Computed values

Within HSE06, the (001) face of IrP2 (space group P21/c) (P-terminated, with P and Ir beneath, from the bulk band edges) is found to have a conduction band minimum below the vacuum level of 4.42 eV.

Within r2SCAN, the (101) face of Sr3TiRuO7 (space group I4mm) (terminated by a half-occupied layer of O, with TiO, O and Sr beneath) is found to have an E_vac − E_F of 3.60 eV.

A neutral Al vacancy in AlSb (space group F-43m) (Al-rich) was studied in r²SCAN+rVV10, where its unrelaxed E_form equals 3.44 eV and its change in net magnetic moment equals 1.1 μ_B.

Within r²SCAN with HSE06 band edges, a hydrogen interstitial (H_i) in half-Heusler DyNiBi (remark: further charges may be stable; 4f levels left out) is found to have a (+/-) charge transition level above the VBM of 0.26 eV and a (+/-) charge transition level below the CBM of 0.04 eV.